Computed values

Within hybrid DFT (HSE06), V_Si–P_Si in 4H-SiC (4H polytype, charge -1, spin 1, on the hexagonal site of Si and the quasi-cubic site of Si, about Cs symmetry, nucleus: C with 3 Si at 1.82 Å, 3.32 Å from the atom with the most spin) is found to have a smallest-magnitude principal value of the ¹³C hyperfine tensor of 42.8 MHz, an intermediate-magnitude principal value of the ¹³C hyperfine tensor of 43.3 MHz, a largest-magnitude principal value of the ¹³C hyperfine tensor of 100 MHz and a core contribution to A_iso(¹³C) of -21.5 MHz. Cl on C's site in C (Fd-3m) (charge +2, spin 1/2, about C3v symmetry, nucleus: C with 4 C at 1.54 to 1.55 Å, 2.54 Å from the atom with the most spin, mean of 6 alike) was studied in hybrid DFT (HSE06), where its smallest-magnitude principal value of the ¹³C hyperfine tensor equals 5.30 MHz, its intermediate-magnitude principal value of the ¹³C hyperfine tensor equals 5.56 MHz, its largest-magnitude principal value of the ¹³C hyperfine tensor equals 8.69 MHz and its core contribution to A_iso(¹³C) equals -0.69 MHz.